Relaxed structures from a DFT study of a Ge dangling bond (backed by two Si and one Ge) near the interface of SiO2 on relaxed Si0.5Ge0.5(001)

They can include metastable forms and reference structures, such as a clean host or a free molecule. Learned potentials proposed many of the starting structures, and made any amorphous part.

A reaction's end (Ge47H4O72Si89, charge +1, net moment 1 μB), relaxed in HSE06:
212
Lattice="11.1006 0 0 0 11.1006 0 0.0499 0.6202 30.3851" pbc="T T T"
O 10.446 5.554 0.155
O 10.956 0.36 0.364
O 5.376 9.183 0.421
Ge 6.648 1.152 0.518
Ge 1.688 7.323 0.485
O 3.547 10.96 0.463
Si 4.702 4.791 0.717
Si 0.965 1.478 0.791
Si 6.626 6.299 0.758
Si 9.931 10.271 0.82
Si 9.526 4.457 0.91
Si 5.857 8.307 1.718
Si 2.719 0.331 1.822
Ge 5.637 2.928 1.917
Si 2.853 5.745 1.891
Ge 0.113 8.562 1.94
Si 8.232 0.166 2.057
Ge 10.981 3.043 2.117
Si 8.204 5.651 2.341
Ge 4.232 7.193 3.228
Ge 4.131 1.601 3.292
Si 1.464 4.386 3.311
Si 6.987 9.741 3.303
Si 1.536 9.907 3.296
Ge 9.736 7.182 3.358
Ge 9.597 1.579 3.458
Si 6.939 4.165 3.546
Ge 5.537 11.183 4.648
Ge 0.043 0.13 4.703
Si 2.793 3 4.719
Ge 0.039 5.72 4.73
Ge 5.513 5.69 4.736
Si 2.863 8.543 4.705
Si 8.371 8.53 4.78
Si 8.326 2.925 4.938
Ge 1.439 1.568 6.095
Si 4.121 4.343 6.138
Ge 1.47 7.133 6.092
Ge 6.998 7.078 6.107
Si 4.165 9.887 6.117
Si 9.733 9.891 6.131
Ge 6.936 1.456 6.156
Si 9.738 4.352 6.157
Ge 0.045 2.973 7.527
Ge 5.549 2.958 7.516
Si 2.776 5.702 7.526
Si 8.35 5.69 7.531
Ge 0.044 8.527 7.523
Ge 5.587 8.525 7.501
Si 2.798 11.245 7.503
Si 8.355 11.209 7.54
Ge 9.716 1.549 8.894
Ge 4.141 1.551 8.912
Si 1.437 4.336 8.91
Si 6.992 4.313 8.894
Ge 4.159 7.111 8.881
Ge 9.706 7.109 8.904
Si 1.454 9.889 8.908
Si 6.991 9.868 8.907
Si 2.797 2.983 10.298
Si 8.363 2.959 10.286
Ge 5.567 5.686 10.279
Ge 11.108 5.672 10.301
Si 2.808 8.514 10.297
Si 8.328 8.515 10.293
Ge 0.04 11.248 10.312
Ge 5.589 11.248 10.302
Si 9.691 9.874 11.644
Ge 1.456 1.59 11.708
Ge 7.012 1.578 11.697
Si 4.154 4.338 11.671
Si 9.701 4.305 11.688
Ge 1.445 7.072 11.67
Ge 6.968 7.104 11.681
Si 4.178 9.875 11.665
Si 8.321 5.666 13.041
Ge 11.075 8.478 13.002
Si 2.855 11.258 13.042
Ge 0.033 3.003 13.127
Ge 5.606 3.045 13.069
Si 2.78 5.642 13.092
Ge 5.54 8.505 13.098
Si 8.377 11.237 13.065
Si 1.4 9.88 14.273
Ge 4.262 1.577 14.432
Ge 9.712 7.001 14.42
Si 7.034 9.844 14.418
Ge 9.706 1.572 14.482
Si 6.946 4.444 14.518
Ge 4.074 7.087 14.48
Si 1.457 4.321 14.573
Si 2.62 8.52 15.737
Si 8.327 3.033 15.814
Si 8.386 8.462 15.772
Ge 0.09 11.212 15.77
Ge 5.72 11.241 15.818
Si 2.829 2.864 15.895
Ge 0.052 5.739 15.973
Ge 5.521 5.832 15.966
Ge 3.752 10.255 16.866
Si 2.017 0.848 16.972
Si 10.19 9.411 16.955
Si 0.827 7.758 17.1
Si 7.134 1.566 17.166
Si 4.22 4.256 17.246
Ge 9.829 4.148 17.337
Si 6.96 7.312 17.271
H 10.823 3.072 17.797
O 8.357 0.929 18.081
O 7.658 6.188 18.202
O 3.272 5.073 18.348
O 6.38 8.446 18.311
H 3.944 9.868 18.325
Si 5.484 2.629 18.416
O 9.791 9.854 18.489
O 1.823 0.749 18.626
O 1.039 7.656 18.744
O 4.315 1.545 18.804
Si 8.801 5.451 19.068
Si 8.902 11.001 19.204
O 0.874 5.19 19.506
Si 2.883 1.551 19.555
O 2.229 3.008 19.604
Si 2.358 4.586 19.599
O 9.829 6.59 19.605
O 6.146 3.108 19.81
Si 0.327 6.679 19.823
Si 6.542 9.086 19.794
O 7.579 10.316 19.838
O 9.831 0.663 20.304
O 5.094 9.611 20.318
O 8.09 4.759 20.352
Si 6.657 4.203 20.864
O 5.541 5.369 20.924
O 7.051 7.967 20.862
O 3.149 1.034 21.043
O 2.963 5.009 21.021
O 3.883 7.421 21.097
O 0.667 7.118 21.33
Si 4.169 5.904 21.57
Si 4.305 8.909 21.557
Si 10.403 11.4 21.784
O 3.01 9.738 22.016
O 9.924 9.881 22.01
O 0.903 11.422 22.03
Si 2.498 11.264 22.227
O 6.822 3.461 22.273
Si 6.818 7.966 22.468
O 5.405 8.728 22.753
O 9.731 1.266 22.876
Si 0.512 6.879 22.917
O 6.815 6.461 23.034
O 4.155 5.791 23.18
O 7.986 8.704 23.25
O 10.987 5.436 23.27
Si 9.524 9.096 23.349
O 10.572 7.916 23.549
O 3.039 0.647 23.671
O 1.925 7.052 23.663
Si 6.497 3.046 23.794
O 5.107 2.249 23.914
Si 9.221 1.96 24.235
O 9.755 3.454 24.223
O 7.614 1.999 24.291
Si 3.178 6.323 24.357
Si 10.067 4.98 24.517
Si 7.118 5.913 24.529
Si 3.998 1.411 24.729
O 6.501 4.419 24.67
O 8.716 5.842 24.683
O 9.579 9.995 24.65
O 2.74 5.06 25.243
O 3.929 7.394 25.297
O 3.092 2.478 25.521
O 9.752 1.246 25.586
O 6.502 6.965 25.603
O 4.664 11.52 25.839
O 10.864 5.119 25.909
Si 10.123 10.81 25.885
O 0.627 10.636 26.029
Si 3.145 3.895 26.268
Si 5.168 7.569 26.319
O 5.233 9.126 26.765
O 4.578 4.169 26.96
Si 4.478 10.522 27.11
O 9.445 10.226 27.237
O 2.888 10.291 27.319
Si 1.415 10.903 27.417
O 2.123 3.859 27.492
Si 10.595 5.038 27.485
O 1.343 1.378 27.702
O 4.948 6.687 27.659
O 9.096 5.55 27.838
O 10.783 3.517 28.05
Si 5.138 5.144 28.11
O 0.557 6.038 28.204
Si 1.153 2.859 28.272
O 6.684 4.706 28.283
O 5.002 11.129 28.541
Si 10.14 9.689 28.589
O 0.601 10.155 28.601
O 10.19 8.096 28.769
Si 7.962 5.392 28.97
Si 0.153 7.04 29.404
O 4.398 4.992 29.545
H 7.431 2.302 29.678
O 7.439 6.787 29.659
O 1.552 2.841 29.834
O 9.323 10.317 29.829
O 8.576 4.443 30.154
Si 5.05 11.251 30.173
H 2.775 8.944 30.368

A reaction's end (Ge47H4O72Si89, charge +1, net moment 1 μB), relaxed in HSE06:
212
Lattice="11.1006 0 0 0 11.1006 0 0.0499 0.6202 30.3851" pbc="T T T"
O 10.389 5.577 0.145
O 10.89 0.407 0.43
Ge 1.735 7.243 0.445
O 5.41 9.218 0.409
O 3.552 10.976 0.439
Ge 6.634 1.23 0.495
Si 4.709 4.795 0.724
Si 10.198 10.096 0.719
Si 0.972 1.503 0.81
Si 6.62 6.307 0.752
Si 9.505 4.457 0.919
Si 5.851 8.32 1.711
H 8.983 10.296 1.694
Si 2.727 0.341 1.81
Si 2.877 5.726 1.908
Ge 5.641 2.961 1.958
Ge 0.241 8.458 1.977
Ge 10.996 3.078 2.112
Si 8.014 0.354 2.238
Si 8.187 5.656 2.34
Ge 4.236 7.206 3.239
Ge 4.114 1.607 3.307
Si 1.46 4.409 3.34
Si 1.571 9.923 3.313
Ge 9.714 7.188 3.368
Si 6.892 9.749 3.375
Ge 9.639 1.622 3.496
Si 6.94 4.19 3.589
Ge 0.045 0.121 4.71
Ge 5.485 0.113 4.703
Si 2.781 3.017 4.731
Ge 0.03 5.743 4.745
Si 2.872 8.553 4.721
Ge 5.507 5.704 4.756
Si 8.366 8.556 4.783
Si 8.328 2.944 4.96
Ge 1.432 1.577 6.11
Ge 6.995 7.095 6.124
Ge 1.465 7.151 6.112
Ge 6.93 1.478 6.183
Si 4.112 4.355 6.159
Si 9.739 4.371 6.185
Si 4.143 9.893 6.167
Si 9.726 9.902 6.153
Si 2.777 0.157 7.523
Ge 0.041 2.985 7.535
Ge 5.544 2.975 7.526
Si 2.766 5.713 7.529
Si 8.346 5.706 7.539
Ge 0.039 8.541 7.532
Ge 5.588 8.538 7.514
Si 8.349 11.224 7.545
Ge 4.133 1.565 8.924
Ge 9.709 1.56 8.908
Si 1.432 4.348 8.924
Si 6.986 4.33 8.909
Ge 4.153 7.121 8.892
Ge 9.7 7.122 8.919
Si 1.438 9.904 8.931
Si 6.989 9.883 8.923
Si 2.792 2.996 10.3
Si 8.357 2.973 10.284
Ge 5.559 5.699 10.28
Ge 11.1 5.681 10.301
Si 2.803 8.525 10.295
Si 8.324 8.528 10.295
Ge 0.028 11.261 10.321
Ge 5.582 11.261 10.302
Ge 1.449 1.604 11.713
Ge 7.006 1.59 11.701
Si 4.15 4.349 11.677
Si 9.694 4.315 11.693
Ge 1.439 7.083 11.674
Ge 6.961 7.116 11.685
Si 4.17 9.886 11.669
Si 9.682 9.884 11.655
Si 8.313 5.675 13.036
Ge 11.07 8.488 12.998
Si 2.847 11.269 13.038
Ge 0.028 3.014 13.124
Ge 5.6 3.056 13.066
Si 2.774 5.652 13.087
Ge 5.534 8.515 13.093
Si 8.368 11.249 13.064
Si 1.393 9.89 14.272
Ge 4.256 1.587 14.429
Ge 9.706 7.009 14.415
Si 7.026 9.854 14.417
Ge 9.7 1.583 14.479
Si 6.941 4.453 14.516
Ge 4.07 7.095 14.477
Si 1.453 4.331 14.571
Si 2.615 8.528 15.731
Si 8.32 3.042 15.809
Si 8.381 8.47 15.764
Ge 0.081 11.223 15.765
Ge 5.711 11.249 15.812
Si 2.823 2.874 15.892
Ge 0.048 5.748 15.966
Ge 5.517 5.84 15.962
Si 10.186 9.416 16.945
Ge 3.744 10.263 16.861
Si 2.008 0.856 16.965
Si 0.823 7.764 17.093
Si 7.128 1.57 17.157
Si 4.219 4.261 17.242
Ge 9.826 4.157 17.329
Si 6.958 7.318 17.264
H 10.818 3.081 17.795
O 8.348 0.929 18.074
O 7.658 6.203 18.205
O 6.375 8.452 18.306
H 3.933 9.878 18.322
Si 5.482 2.632 18.407
O 3.277 5.073 18.357
O 9.784 9.852 18.483
O 1.817 0.756 18.621
O 1.035 7.66 18.739
O 4.312 1.55 18.799
Si 8.802 5.456 19.062
Si 8.896 11 19.192
Si 2.88 1.553 19.548
O 0.876 5.193 19.509
O 2.226 3.008 19.616
Si 2.358 4.586 19.602
O 9.83 6.591 19.614
O 6.143 3.105 19.807
Si 0.328 6.683 19.818
Si 6.54 9.088 19.787
O 7.579 10.317 19.84
O 9.83 0.664 20.29
O 8.09 4.76 20.346
O 5.093 9.612 20.32
Si 6.66 4.199 20.855
O 5.543 5.362 20.93
O 7.047 7.966 20.857
O 3.149 1.025 21.034
O 2.961 5.008 21.029
O 3.887 7.417 21.099
O 0.676 7.122 21.327
Si 4.171 5.899 21.57
Si 4.306 8.907 21.555
Si 10.403 11.393 21.764
O 3.009 9.732 22.019
O 9.926 9.872 21.989
O 0.901 11.416 22.025
Si 2.497 11.259 22.215
O 6.834 3.456 22.267
Si 6.816 7.963 22.461
O 5.406 8.727 22.754
O 9.727 1.254 22.861
Si 0.521 6.881 22.91
O 6.813 6.459 23.031
O 4.158 5.788 23.183
O 7.989 8.695 23.242
O 10.999 5.437 23.268
Si 9.527 9.09 23.327
O 10.578 7.916 23.545
O 3.035 0.646 23.662
O 1.929 7.054 23.669
Si 6.504 3.04 23.784
O 5.113 2.242 23.903
Si 9.226 1.957 24.215
O 9.757 3.451 24.196
O 7.62 1.993 24.29
Si 3.18 6.318 24.357
Si 10.069 4.975 24.502
Si 7.12 5.905 24.52
O 9.582 10 24.625
Si 4.003 1.404 24.712
O 6.505 4.41 24.666
O 8.719 5.837 24.672
O 2.737 5.052 25.242
O 3.931 7.379 25.312
O 3.103 2.469 25.518
O 9.774 1.249 25.567
O 6.509 6.951 25.605
O 4.669 11.505 25.819
O 10.853 5.098 25.904
Si 10.134 10.81 25.854
O 0.635 10.614 26.014
Si 3.144 3.886 26.262
Si 5.178 7.554 26.322
O 5.251 9.114 26.764
O 4.569 4.165 26.967
Si 4.491 10.51 27.089
O 9.45 10.222 27.208
O 2.903 10.265 27.303
Si 1.435 10.884 27.392
O 2.116 3.839 27.483
Si 10.578 4.989 27.476
O 1.365 1.353 27.687
O 4.965 6.678 27.67
O 9.083 5.501 27.843
O 10.77 3.461 28.02
Si 5.132 5.131 28.122
O 0.549 5.963 28.218
Si 1.149 2.833 28.253
O 6.67 4.667 28.309
Si 10.163 9.648 28.525
O 5.008 11.135 28.519
O 0.613 10.145 28.586
O 10.224 8.059 28.691
Si 7.954 5.353 28.982
Si 0.148 6.997 29.387
O 4.387 4.988 29.557
O 7.447 6.76 29.659
O 1.53 2.813 29.818
O 9.391 10.266 29.814
Si 5.05 11.264 30.146
O 8.567 4.401 30.168
H 2.795 8.884 30.308
